Calculated properties

Compound, Symmetry, Functional, Remark, Result
Ta4Ru2NiAl9, No. 99, PET-OMat-S (machine-learned potential), -, elastic constant C44 78.51 GPa; Poisson's ratio (Hill average) 0.335; longitudinal speed of sound in a polycrystal 5.204 km/s; transverse speed of sound in a polycrystal 2.594 km/s; elastic Debye temperature 348.1 K
CePt2Al2, P4/nmm, SevenNet-0 (machine-learned potential), -, elastic constant C44 17.60 GPa; Poisson's ratio (Hill average) 0.439; longitudinal speed of sound in a polycrystal 3.646 km/s; transverse speed of sound in a polycrystal 1.203 km/s; elastic Debye temperature 152.7 K
LaCuO2, No. 194, SevenNet-0 (machine-learned potential), -, elastic constant C44 10.92 GPa; Poisson's ratio (Hill average) 0.387
Sc5Tl3, No. 123, MACE-MPA-0 (machine-learned potential), doubtful: it relaxed to a cell whose proportions differ from the given one's by over 8%, elastic constant C44 44.87 GPa; Poisson's ratio (Hill average) 0.322; longitudinal speed of sound in a polycrystal 3.594 km/s; transverse speed of sound in a polycrystal 1.843 km/s; elastic Debye temperature 212.5 K
Co2Ga2Sn, No. 164, PET-OMat-S (machine-learned potential), -, elastic constant C44 41.29 GPa; Poisson's ratio (Hill average) 0.322; longitudinal speed of sound in a polycrystal 4.815 km/s; transverse speed of sound in a polycrystal 2.467 km/s; elastic Debye temperature 331.0 K
MgLa2TaO6, No. 148, PET-OMat-S (machine-learned potential), -, elastic constant C44 62.23 GPa; Poisson's ratio (Hill average) 0.296; longitudinal speed of sound in a polycrystal 5.737 km/s; transverse speed of sound in a polycrystal 3.090 km/s; elastic Debye temperature 437.4 K
Mn4NiIn5, No. 123, PET-OMat-S (machine-learned potential), -, elastic constant C44 50.20 GPa; Poisson's ratio (Hill average) 0.271; longitudinal speed of sound in a polycrystal 3.750 km/s; transverse speed of sound in a polycrystal 2.103 km/s; elastic Debye temperature 270.4 K
Hf2CN4, No. 164, PET-OMat-S+D3(BJ) (machine-learned potential), -, elastic constant C44 16.16 GPa; Poisson's ratio (Hill average) 0.414; longitudinal speed of sound in a polycrystal 5.149 km/s; transverse speed of sound in a polycrystal 1.976 km/s; elastic Debye temperature 290.0 K